Calculated properties

Within HSE03, a molybdenum dopant on a chromium site (Mo_Cr) in CrZrHfN₃ (No. 156) (on 1 of 6 sublattice sites) is found to have a net spin moment of the cell of 0.209 μB and a largest spin moment on one atom of 2.353 μB. Within r2SCAN meta-GGA, a tin dopant on a bismuth site (Sn_Bi) in BiInC₃N₆ (No. 161) (on 1 of 4 sublattice sites) is found to have a net spin moment of the cell of 1 μB and a largest spin moment on one atom of 0.175 μB. A neutral tellurium vacancy (V_Te) (site 2 of 4) in ordered W₀.₂₅Mo₀.₇₅Te₂ (No. 187) (36-atom supercell) was studied in rev-vdW-DF2, where its net spin moment of the cell equals 1.972 μB and its largest spin moment on one atom equals 0.579 μB. Within DFT (PBE), an antimony dopant on a tellurium site (Sb_Te) in a sheet of MoSTe (x_Sb = 8.33%) (remark: doubtful) is found to have a net spin moment of the cell of 0.498 μB and a largest spin moment on one atom of 0.048 μB. Within r2SCAN+rVV10, In substituting for Sn (next to 2 S and 4 Se) in a sheet of Sn2GeSSe5 (7.14% In) (remark: doubtful) is found to have a net spin moment of the cell of 1 μB. W substituting for I in LiIO3 (P3) (1 in 6) was studied in SCAN, where its net spin moment of the cell equals 1 μB and its largest spin moment on one atom equals 0.206 μB. Within LDA+U, Nb substituting for Ti in HfTiO4 (P21212) (1 in 4) is found to have a net spin moment of the cell of 1 μB and a largest spin moment on one atom of 0.457 μB. Within DFT-LDA, an arsenic dopant on a carbon site (As_C) (site 2 of 6) in ZrSiC₂ (No. 156) (on 1 of 24 sublattice sites) (remark: doubtful) is found to have a net spin moment of the cell of 0.000 μB and a largest spin moment on one atom of 0.000 μB. A neutral N vacancy (site 1 of 6) in ScAl5N6 (Cm) (36-atom cell) was studied in r2SCAN meta-GGA, where its net spin moment of the cell equals 1 μB and its largest spin moment on one atom equals 0.242 μB. Within DFT (PBE), a neutral boron antisite on the copper site in CuBS2 (I-42d) (32-atom supercell) (remark: doubtful) is found to have a net spin moment of the cell of 0.370 μB and a largest spin moment on one atom of 0.093 μB. Within DFT (PBEsol), a magnesium dopant on an indium site (Mg_In) in AlGaIn₂O₆ (No. 187) (x_Mg = 25%) is found to have a net spin moment of the cell of 0.994 μB and a largest spin moment on one atom of 0.290 μB. An antimony dopant on a selenium site (Sb_Se) in ordered ZnSe₀.₅Te₀.₅ (No. 160) (on 1 of 7 sublattice sites) was studied in HSE06 hybrid DFT (remark: doubtful), where its net spin moment of the cell equals 0.000 μB and its largest spin moment on one atom equals 0.000 μB.